formula & symmetry & system & method & remark & result & experiment \\
\hline
2H-SiC & P63mc & +2.4% biaxial strain in the (10-10) plane & AM05 & - & electron band mass 0.36 m_0 & unstrained SiC (6H, P63mc): electron mass = 0.61 m_e \\
MoSeTe & No. 44 & Imm2 atomic arrangement with 65% mixed pairs & PET-MAD-S 1.6 (machine-learned potential) & doubtful: it includes the strain energy of another functional's geometry & configurational energy (C2/m ordering taken as zero) -3.489 meV atom⁻¹ & - \\
B4N2AsP & P1 & +2% uniaxial strain along [001], other dimensions held & GFN1-xTB (tight binding) & - & density of electronic states g(E) within roughly 0.2 eV on either side of the Fermi level 0.221 states/eV per atom; strain energy per atom 5.301 meV atom⁻¹; uniaxial normal stress (compression negative) 8.109 GPa & - \\
Cs2PbSe3 & C2/m & at 1.5 GPa & CHGNet 0.3.0 (machine-learned potential) & - & mean atomic volume 36.4 A^3/atom & - \\
MgZnF4 & I41/amd & - & GGA-PBE & doubtful & hole effective mass (harmonic mean over directions) 2.442 m_0 & - \\
yttrium nickel germanide (YNi$_{4}$Ge$_{2}$) & No. 136 & - & GGA-PBE & - & mean atomic volume 14.2 A^3/atom & - \\
intermetallic Sc$_{2}$V$_{2}$PtCu & No. 123 & - & GGA-PBE & doubtful: it includes the strain energy of another functional's geometry & enthalpy of formation -0.12 eV atom⁻¹ & - \\
magnesium oxide (MgO) & No. 225 & +3% isotropic strain within the (001) plane & GW (G₀W₀@PBE) & - & computed bandgap energy 6.65 eV & unstrained MgO (rock-salt, Fm-3m): band gap = 7.8 eV (approximate) \\